DFT results

| formula | symmetry | system | theory | remark | surface energy σ [J m-2] |
|---|---|---|---|---|---|
| (001)-oriented Na2ReO4 surface | I4/mmm | - | r2SCAN | - | 0.4 |
| (102)-oriented Cd2GeSiP4 surface | I-4 | - | r2SCAN | - | 0.8 |
| (102)-oriented AcCuSb2 surface | P4/nmm | - | r²SCAN+rVV10 | - | 0.9 |
| (100)-oriented CdBe3Se4 surface | P2_1 | - | r²SCAN+rVV10 | - | 0.6 |
| (120)-oriented Ca5Au2Tl4 surface | Pbam | - | r2SCAN | - | 0.8 |
| (11-1)-oriented Ag2Ga2Te3S surface | C2 | - | r²SCAN+rVV10 | - | 0.4 |
| (100)-oriented Sc3RuCl4 surface | I4/m | - | r²SCAN+rVV10 | - | 0.1 |
| (103)-oriented Zr5Ag2H8 surface | I4/mmm | - | PBEsol | - | 1.6 |
| MgCd2BeTe4 | I-4 | (110) surface | PBEsol | perhaps lowered by a distortion | 0.6 |
| (13-1)-oriented Os4ZnGa6Si surface | P2 | - | r2SCAN | may be polar | 1.8 |
| Tl3CdCl5 | C2/m | (113) surface | r²SCAN+rVV10 | - | 0.3 |
| (001)-oriented HfTi3O8 surface | P2_1 | - | r2SCAN | - | 1.1 |
| VO(AsO4) (vanadyl arsenate) | P4_2/mbc | (201) facet | r²SCAN+rVV10 | - | 0.7 |
| (021)-oriented SnSi9 surface | Cc | - | r2SCAN | may be polar | 1.4 |
| (103)-oriented GaB3As4 surface | I-42m | - | r²SCAN+rVV10 | - | 1.3 |
| (10-14)-oriented Ta8Nb4N11 surface | R-3m | - | r2SCAN | - | 2.9 |
| (100)-oriented K3TaTe4 surface | I-43m | - | r²SCAN+rVV10 | - | 0.3 |
| Zn8Be8TiGe15N32 | P-4 | (110) surface | r2SCAN | - | 2.0 |
| (21-30)-oriented ZrAgZn surface | P6_3/mmc | - | r2SCAN | - | 1.7 |
| (11-20)-oriented PbBiAlTiO6 surface | R3m | - | r2SCAN | - | 0.8 |
| (11-20)-oriented Th3Pt4 surface | R-3 | - | r2SCAN | - | 1.3 |
| ZrRuPo | F-43m | (331) surface | r2SCAN | may be polar | 1.4 |
| (112)-oriented Li3NbS4 surface | I-42m | - | r²SCAN+rVV10 | - | 0.5 |
| Ca2NBr (calcium nitride bromide) | R-3m | (10-17) facet | r2SCAN | - | 0.6 |
| (011)-oriented Pd5Tl3 surface | Pbcm | - | r2SCAN | - | 0.9 |
| (211)-oriented Tl2Co2O7 surface | Fd-3m | - | r2SCAN | - | 1.1 |
| (010)-oriented CsRb3Cd4Cl12 surface | Pm | - | r²SCAN+rVV10 | - | 0.3 |
| (100)-oriented CaRhH3 surface | Pm-3m | - | r2SCAN | - | 1.3 |
| (10-11)-oriented Ga4Al2SbAs5 surface | P3m1 | - | r²SCAN+rVV10 | - | 0.9 |
| (110)-oriented Si2O3Te surface | P2_1 | - | r²SCAN+rVV10 | may be polar | 1.2 |
| (111)-oriented RuC53 surface | F-43m | - | r2SCAN | may be polar | 3.4 |
| Ir6BeZnGa4 | P4mm | (112) surface | r2SCAN | - | 1.9 |